Calculated properties

With MACE-MPA-0+D3(BJ) (machine-learned potential), we obtain for trigonal PtSn₂S₅Se in P3m1 a shear modulus (Hill average) of 23.37 GPa, a Young's modulus (Hill average) of 59.88 GPa, an elastic constant C11 of 143.1 GPa, an elastic constant C12 of 54.13 GPa, an elastic constant C13 of 21.35 GPa and an elastic constant C33 of 36.23 GPa. Calculations on tetragonal ordered Sc₀.₆Al₀.₄N in I4/mmm with PET-OMAD-S (machine-learned potential) yield a shear modulus (Hill average) of 168.2 GPa, a Young's modulus (Hill average) of 398.5 GPa, an elastic constant C11 of 450.3 GPa, an elastic constant C12 of 58.11 GPa, an elastic constant C13 of 121.3 GPa and an elastic constant C33 of 394.2 GPa. Calculations on cubic ordered PdAl₀.₇₅Ga₀.₂₅ in Im-3m with MACE-MPA-0 (machine-learned potential) yield a shear modulus (Hill average) of 33.09 GPa, a Young's modulus (Hill average) of 92.26 GPa, a highest zone-centre vibration of the computed cell of 262.0 cm⁻¹, an energy of mixing from PdAl and PdGa in the Pm-3m structure of 2.393 meV/atom and a Poisson's ratio (Hill average) of 0.394. With PET-MAD-S 1.6 (machine-learned potential), we obtain for trigonal Ca₂GeS₃ in P-3m1 a shear modulus (Hill average) of 40.57 GPa, a Young's modulus (Hill average) of 99.56 GPa, an elastic constant C11 of 109.7 GPa, an elastic constant C12 of 29.43 GPa, an elastic constant C13 of 40.27 GPa and an elastic constant C33 of 108.2 GPa. With PET-OMat-S (machine-learned potential), we obtain for BaAgSn3 in I4mm a shear modulus (Hill average) of 13.67 GPa, a Young's modulus (Hill average) of 37.06 GPa, an elastic constant C11 of 55.70 GPa, an elastic constant C12 of 44.95 GPa, an elastic constant C13 of 29.68 GPa and an elastic constant C33 of 64.67 GPa. With PET-OMat-S+D3(BJ) (machine-learned potential), we obtain for CsBiTe2 in R3m a shear modulus (Hill average) of 13.17 GPa, a Young's modulus (Hill average) of 33.93 GPa, an elastic constant C11 of 40.13 GPa, an elastic constant C12 of 17.66 GPa, an elastic constant C13 of 19.67 GPa and an elastic constant C33 of 47.34 GPa. Calculations on LaYSnSe in R3m with PET-MAD-S 1.6 (machine-learned potential) yield a shear modulus (Hill average) of 25.46 GPa, a Young's modulus (Hill average) of 66.64 GPa, an elastic constant C11 of 83.92 GPa, an elastic constant C12 of 36.36 GPa, an elastic constant C13 of 49.06 GPa and an elastic constant C33 of 88.21 GPa. With DFT-PBEsol, we obtain for triclinic Rb₂Sb₂STe₂Se in P1 a shear modulus (Hill average) of 4.70 GPa, a Young's modulus (Hill average) of 12.44 GPa, a highest zone-centre vibration of the computed cell of 323.5 cm⁻¹, a Poisson's ratio (Hill average) of 0.322, a longitudinal speed of sound in a polycrystal of 2.027 km/s and a transverse speed of sound in a polycrystal of 1.039 km/s.